DD-PBE0 on HSE06 geometries gives a Ge–vacancy defect pair (Ge_Ga–V_N) in wurtzite GaN (charge +1, spin 1/2, about C3v symmetry, nucleus: Ga with 4 N at 1.94 to 1.95 Å, 5.2 Å from the atom with the most spin) (remark: the isotropic part lacks core polarization) a ⁶⁹Ga isotropic hyperfine coupling of -12.7 MHz and a ⁶⁹Ga anisotropic hyperfine parameter b (A∥ = a + 2b) of 0.39 MHz.